Simulation summary

| Crystal | Symmetry | Case | Theory | Remark | Result |
|---|---|---|---|---|---|
| the reaction SiH3N(CH3)2* → SiH2N(CH3)2* + H* on Si-terminated C54-TiSi2(111) precovered with 13.2 F per nm² | - | 1.36 nm² cell | harmonic transition-state theory on rev-vdW-DF2 | this method missed its lab check on clean surfaces' barriers; the layer has a lower arrangement that the search missed; the barrier may be too high, as the path starts above the reactants' lowest state; the surface itself rearranges; counts from the reactant's rearranged layer; the top may be too high, as its layer is in a higher form than the reactant's; the search may have missed a lower arrangement of the layer; may include a further rebuilding of the surface; the layer is metastable; any barrier to entering the layer is left out; may be too fast, as any rise to the separated fragments isn't counted | log10 of the reaction probability per collision from the gas (300 °C, if the layer doesn't block it) -1.5 |
| cubic yttrium(III) oxide | Ia-3, cubic | Ge_Y-Si_Y associate, charge -2, on the Y site with 6 O at 2.25 to 2.33 Å, atom: Si with 3 O at 1.65 to 1.70 Å and 1 Ge at 2.58 Å, part of the defect | DFT-r2SCAN | - | Bader charge of Si (ground state) 2.17 e |
| alpha-Al2O3 | R-3c | Hf on Al's site next to Zn on Al's site, charge +1, spin 1/2, about C1 symmetry, nucleus: Hf with 6 O at 1.99 to 2.09 Å, part of the defect, 3.98 Å from the atom with the most spin | DFT-HSE06 | HSE06, which gave the structure, may spread the hole too far; the isotropic part lacks core polarization | isotropic ¹⁷⁷Hf hyperfine coupling a -3.66 MHz; axial ¹⁷⁷Hf hyperfine coupling b (A∥ = a + 2b) 0.12 MHz |
| alpha-cristobalite SiO2 (101) surface carrying 4.9 × 10¹⁴ single silanols/cm² | - | band of the Si-O stretch of OH bonded to Mg and Si (one mode per cell) at the reacting site after the step O-SiMe3* + MgCp2 → O-Mg(C5H5)* + Si(C5H5)Me3 (earlier: SiMe3(NMe2) binds at O-H and loses NMe2 as HNMe2), 1.6 nm² cell | DFT-PBEsol | not checked against measurements; the product may have lower forms; rough, from few k-points | infrared intensity (per cell, summed over both in-plane directions) 73 km/mol |
| IrH(PF3)4* → Ir(PF3)4* + H* on Ir(111) precovered with 3.7 N/nm² | - | 1.61 nm² cell | RPBE//rev-vdW-DF2 | an adsorbed state may be short-lived; the barrier may be too low, as DFT didn't follow the whole path | reverse activation barrier from the separately adsorbed products 0.67 eV |
| reaction SiH3N(CH3)2* → N(CH3)2* + SiH3* on Si-terminated PtSi(011) (axes b < a < c) precovered with 3.8 CH2CHCH2 per nm² | - | 1.58 nm² cell | rev-vdW-DF2 | this method missed its lab check on clean surfaces' barriers | activation barrier from the adsorbed reactant 0.36 eV |
| clean (001) surface of germanium with 2×1 periodicity | - | reaction SiH3CH3(g) → SiH2CH3* + H* (dissociative adsorption; SiH2CH3 goes to the P atom and H to the Ge atom) at the two atoms of one dimer (bare Ge and bare P), 2.56 nm² cell | r2SCAN+rVV10 | - | Si-P distance at the transition state (a bond that the reaction forms) 2.61 Å; H-Ge distance at the transition state (a bond that the reaction forms) 1.67 Å; Si-H distance at the transition state (a bond that the reaction breaks) 1.76 Å; lower bound on the transition state's imaginary frequency 178 cm-1 |
| gas-phase metathesis Si(CH3)3(N(CH3)2) + SiCl(CH3)3 → SiCl(CH3)2(N(CH3)2) + Si(CH3)4 | - | - | ωB97X-D3(BJ) | - | transition-state entropy at 298 K and 1 bar (relative to the separated reactants, singlet path, step 1 of 2) -182.1 J/(mol K); zero-point contribution to the transition-state enthalpy (relative to the separated reactants, singlet path, step 1 of 2) 3.9 kJ/mol |
| the reaction TiCpCl3* → TiCpCl2* + Cl* on Al-terminated γ-TiAl(110) precovered with 6.6 H per nm² | - | 1.37 nm² cell | harmonic transition-state theory on r2SCAN+rVV10//rev-vdW-DF2 | the same calculation in rev-vdW-DF2 missed its lab check on clean surfaces' barriers; the energy of spin polarization is rev-vdW-DF2's; the layer rearranges into a lower form than its reference; counts from the reactant's rearranged layer; the top may be too high, as its layer is in a higher form than the reactant's; the slab's lower magnetic state isn't used; may be too fast, as any rise to the separated fragments isn't counted | log10 of the forward rate constant in s⁻¹ (200 °C) 11.9; log10 of the forward rate constant in s⁻¹ (300 °C) 12.0; log10 of the forward rate constant in s⁻¹ (400 °C) 12.1 |
| amorphous In-Ga-Zn oxide (In:Ga:Zn = 1:4:1) | - | O atom (neighbours Ga at 1.82 Å (which has 4 O), Ga at 1.87 Å (5 O), Ga at 2.03 Å (5 O); 2.81 Å from the defect) at an O vacancy (charge 0; the missing O was bonded to 1 In and 2 Ga; nearest metals Ga at 1.8 Å, In at 1.8 Å, Ga at 2.6 Å, Ga at 3.3 Å and Ga at 3.3 Å), 1 eV broadening, energy scale calibrated to ZnO's measured peak | LAK with a full core hole on r2SCAN geometries | not checked against measurements; a learned potential made the glass | peak cross-section of the O K-edge absorption (1st of 4 peaks) 1.05 Mb; peak cross-section of the O K-edge absorption (2nd of 4 peaks) 1.05 Mb; peak cross-section of the O K-edge absorption (3rd of 4 peaks) 0.70 Mb; peak cross-section of the O K-edge absorption (4th of 4 peaks) 0.34 Mb |
| H/Si(100)-(2×1) at 1 ML coverage (one H on each dimerized Si) | - | band of the antisymmetric N-C stretch of CH3 bonded to N (2 modes per cell) at the reacting site after the step Si-H* + HfCp(NMe2)3 → Si-Hf(C5H5)(NMe2)2* + HNMe2, 1.2 nm² cell | r2SCAN+rVV10 | the product may have lower forms | harmonic wavenumber of the band's lowest mode 1162 cm-1; harmonic wavenumber of the band's highest mode 1179 cm-1 |
| Ge(111) surface with each topmost Ge atom bonded to one H atom | - | etch step (*Ge)GeBr3 + H2O(g) → *GeH + GeBr3(OH)(g) (H2O breaking the last Ge-Ge back bond), 1.25 nm² cell | RPBE//r2SCAN+rVV10 | r2SCAN+rVV10 missed its lab check on barriers; a barrierless path may exist; a lower path may exist | activation barrier (from the adsorbed state) 1.85 eV; transition-state energy (relative to the separated reactants) 1.89 eV; reverse barrier (from the adsorbed products) 1.52 eV; overall barrier (largest rise from any state to a later one, desorption included) 1.89 eV |
| short-circuited MoN(0001)/ZrO2(001)/MoN(0001) capacitor with a polar Pca2_1 film and Mo-terminated electrodes | - | 8 cation planes thick, NiAs-type MoN strained to fit the film, abrupt single-domain model, polarization counted from cubic fluorite | self-consistent HSE06 on r2SCAN+rVV10 geometries | the same calculation in HSE06 missed its lab check; the electrode is strained by up to 7.6%; a hybrid is unreliable in the metal | electron barrier (interface that the polarization points away from) 1.49 eV; electron barrier (interface that the polarization points toward) 2.46 eV; hole barrier (interface that the polarization points away from) 4.05 eV; hole barrier (interface that the polarization points toward) 3.09 eV |
| amorphous In-Zn oxide (In:Zn = 1:3) | - | O atom (bonded to 1 In and 3 Zn; 3.38 Å from the defect) at an O vacancy holding one H (charge -1; as H on metal; the missing O was bonded to 1 In and 3 Zn; nearest metals In at 1.5 Å, Zn at 1.8 Å, Zn at 1.9 Å, Zn at 2.2 Å and In at 3.3 Å) | DFT-r2SCAN | such values missed their lab check; a learned potential made the glass; it may ionize in a larger cell; metals trap two of the electrons, and in HSE06 such forms are almost never as stable as charge +1; the sign means little, as η is near 1 | quadrupole coupling C_Q of ¹⁷O 2.72 MHz; field-gradient asymmetry η 0.93 |
| 4H-carborundum | - | Ga_Si-Ti_Si associate, 4H polytype, charge -1, on the Si site with 4 C at 1.89 to 1.90 Å and the Si site with 4 C at 1.88 to 1.89 Å, atom: C with 2 Si at 1.83 Å, 1 Ti at 1.97 Å and 1 Ga at 2.01 Å, 2.0 Å from the defect | PBEsol ΔSCF on r2SCAN geometries | such values missed their lab check | core-level C 1s binding-energy shift (relative to the same site in the perfect crystal) -1.17 eV; core-level C 1s binding-energy shift (relative to the mean over C's sites in the perfect crystal) -1.15 eV |
| β-Si3N4(0001) with NH2 and NH coverages of 6.0 and 6.0 nm⁻² | - | etch step (*N)2(*NH)Si(CH3) + HF(g) + H2O(g) → (*N)2SiF(CH3)···*NH2 + H2O(g) (HF adding across the Si-N back bond (to *NH), with H2O as the proton's relay), 1.50 nm² cell | r2SCAN+rVV10 | this method missed its lab check on barriers | transition-state energy (relative to the separated reactants) -0.10 eV; reverse barrier (from an intermediate) 0.35 eV |
| hydroxylated m-HfO2(-111) with terminal and bridging OH coverages of 2.3 and 2.3 nm⁻² | - | Cl atom (in Cl5W; bonded to W; Cl-W 2.28 Å; one of 2 alike) of reacted WCl6 (split into Cl5W (on Hf and O) and Cl (on Hf)), coverage 0.76 per nm² | HSE06 ΔSCF on r2SCAN+rVV10 geometries | not checked against measurements; other products may be lower; less sure, as electrons probably drifted into a level that the hole pulls down | core-level Cl 2p3/2 binding-energy shift (relative to Cl bonded to W in gaseous WCl6) -1.24 eV |
| OH-terminated amorphous InGaZnO4 (6.9 OH nm⁻²) | - | band of the bend of OH bonded to two Zn (mixed with the W-F stretch of F bonded to W; the lower in wavenumber of 2 such; one mode per cell) at the reacting site before the step O-H* + O-WF5* → (O)2WF4* + HF (earlier: WF6 binds at O-H and loses F as HF), 1.2 nm² cell | r2SCAN+rVV10 | such values missed their lab check in r2SCAN+rVV10; one small patch, and a learned potential made the glass | harmonic wavenumber 637 cm-1 |
| amorphous oxide of Ga and Zn in the atomic ratio 1:1 | - | O atom (neighbours Ga at 1.82 Å (which has 4 O), Zn at 2.01 Å (3 O), Zn at 2.07 Å (4 O), Ga at 2.10 Å (5 O); 2.61 Å from the defect) at an O vacancy with one H 2.2 Å away (charge -1; as H on metal; the missing O was bonded to 1 Ga and 3 Zn; the metals nearest to the vacant site are Zn at 1.5 Å, Zn at 1.9 Å, Zn at 2.1 Å, Ga at 2.3 Å and Ga at 3.4 Å) | DFT-r2SCAN | such values missed their lab check; a learned potential made the glass; the structure isn't a minimum in HSE06; metals trap two of the electrons | quadrupole coupling C_Q of ¹⁷O -3.83 MHz; field-gradient asymmetry η 0.04 |
| amorphous Si2N2O with 1.7 NH2, 3.4 OH and 3.4 NH per nm², after adsorbing 6.8 HF per nm² | - | 1.18 nm² cell | r2SCAN+rVV10 | a rebuilt layer, which a real surface needn't reach; one patch of a glass that a learned potential made; the starting surface has a lower form | mean Bader charge before the modification (surface N bonded to 1 H of the added atoms) -2.40 e; mean Bader charge after the modification (surface N bonded to 1 H of the added atoms) -2.02 e; mean length of the intact back bonds to Si before the modification (surface N bonded to 1 H of the added atoms) 1.728 Å; mean length of the intact back bonds to Si after the modification (surface N bonded to 1 H of the added atoms) 1.701 Å |
| cubic Al4AsSb3 | P-43m, cubic | H_As center, an ordered alloy | r2SCAN+rVV10 with HSE06 band edges | - | zero phonon line (hole capture at charge +1) 0.73 eV; relaxation energy (hole capture at charge +1) 0.56 eV; mean phonon energy (hole capture at charge +1) 44 meV; classical barrier to nonradiative capture (hole capture at charge +1) 0.01 eV |
| cubic triniobium aluminide | Pm-3n, cubic | unsupported nanowire of diameter 0.46 nm with its axis along [110], made, 7 atoms per repeat, as Al2Nb5 | DFT-r2SCAN | magnetic here, unlike the bulk, perhaps spuriously | density of states at the Fermi level (broadened, with the Fermi level inside its gap) 0.0244 states/(eV atom) |
| a-In–Ga–Zn–O with cation ratio In:Ga:Zn = 2:3:1 | - | In atom (bonded to 6 O at 2.09 to 2.48 Å), defect-free, quenched sample 7 | HSE06 on r2SCAN geometries | such values missed their lab check, which had only other elements; a learned potential made the glass | quadrupole coupling C_Q of ¹¹⁵In 128 MHz |
| reaction Al(iPr-amd)* → Al* + iPr-amd* on Al-terminated NiAl(100) | - | iPr-amd: N,N'-diisopropylacetamidinate | harmonic transition-state theory on RPBE//rev-vdW-DF2 | - | log10 of the forward rate constant in s⁻¹ (200 °C) 10.5; log10 of the forward rate constant in s⁻¹ (300 °C) 11.0; log10 of the forward rate constant in s⁻¹ (400 °C) 11.4; log10 of the backward rate constant in s⁻¹ (300 °C, per site at unit coverages) -0.4 |
| pristine Ni(111) | - | ordered monolayer of the thiol C11H22S (R-SH → RS* + ½ H2, R = undec-10-enyl), 5.5 molecules per nm², 2 per cell | BEEF-vdW on rev-vdW-DF2 geometries | not checked against measurements; uncertain by about 0.2 μB | change in the ferromagnetic slab's spin moment on coating -0.3 μB per molecule |
| silicon–carbon bond cleavage by HF under aqueous conditions for SiC or SiCO modeled as the cluster Si(OH)3-CH2Si(OH)3 | - | 3 further explicit waters, etchant at 1 mol/L, associative path | PBE0-D3(BJ)/SMD//B3LYP-D4 | this method missed its lab check | Gibbs energy of the reactant complex relative to the separated reactants (25 °C) 14.0 kJ/mol; Gibbs energy of the first transition state relative to the separated reactants (Si-F forms and H transfer, 25 °C) 70.9 kJ/mol; Gibbs energy of the intermediate relative to the separated reactants (adduct, 25 °C) 56.4 kJ/mol; Gibbs energy of the second transition state relative to the separated reactants (Si-C breaks and 3 H transfers, 25 °C) 141.7 kJ/mol; Gibbs energy of the product complex relative to the separated reactants (25 °C) -84.6 kJ/mol |
| tetragonal copper dialuminide | I4/mcm, tetragonal | randomly distributed Ni_Cu substitutional defects, 24.8 per 100 lattice sites, or 74% of the Cu sites | DFT-PBEsol | - | root-mean-square displacement of the atoms from their lattice sites 0.06 Å; largest principal strain against the perfect crystal at equal volume (in any cell, uncertain by up to 2 points) 0.9 % |
| tetragonal Al3Hf | I4/mmm, tetragonal | freestanding 1.16-nm-thick (101)-oriented thin film, D022 structure, 13 atomic layers, both faces Al-terminated and cut 0.90 Å above the next Al layer, 300 K, current along [1-1-1] | RPBE on rescaled r2SCAN geometries | not checked against measurements; partly reconstructed from the ideal cut | ballistic conductance per width 5.07 G₀/nm; ballistic conductance per cross-sectional area 0.333 ×10¹⁵ S/m²; ratio to the bulk's ballistic conductance per area 0.703; ratio to the bulk's conductivity (at the same constant relaxation time) 0.560 |
| MoI4-then-SiH4 thermal ALD of MoSi2 on Mo/Si-terminated tetragonal MoSi2 (110) | - | doses: 10 Pa for 2 s then 100 Pa for 10 s, with 5 s purges | a mean-field microkinetic model on RPBE//rev-vdW-DF2 (worse than guessing on published processes) | this model missed its lab check; growth from the precursor alone may be false; no growth of MoSi2; that may be false, as this functional puts deposition too far uphill | net Mo growth per cycle (100 °C) 0.00 atoms/nm²; net Si growth per cycle (100 °C) 0.00 atoms/nm²; net Mo growth per cycle (200 °C) 0.028 atoms/nm²; net Si growth per cycle (200 °C) 0.055 atoms/nm² |
| cubic elemental silver | Fm-3m, cubic | substitutional Zr solute on the Ag site at a coherent (111) twin boundary, relative to its site in the bulk | PBEsol on rescaled r2SCAN geometries (VASP) | not checked against measurements | site energy (0.0 Å from the fault's middle, in hexagonal stacking) 0.034 eV; site energy (2.4 Å from the fault's middle, in cubic stacking) -0.001 eV |
| gas-phase dissociative electron attachment e⁻ + Ti(OMe)3(OSiMe3) → Ti(OMe)2(OSiMe3)⁻ + OCH3 | - | - | ωB97M-V//ωB97X-D3(BJ) | not checked against measurements | thermochemical threshold energy at 0 K 3.58 eV |
| clean GaP(001)-2×4 with mixed dimers | - | reaction H2S(g) → SH* + H* (dissociative adsorption; SH goes to the Ga atom and H to the P atom) at the two atoms of one dimer (bare Ga and bare P), 2.36 nm² cell | r2SCAN+rVV10 | - | change in the cell's outward dipole (at the transition state, from the surface before the step) 0.02 e Å; change in the cell's outward dipole (with the products adsorbed, from the surface before the step) -0.26 e Å |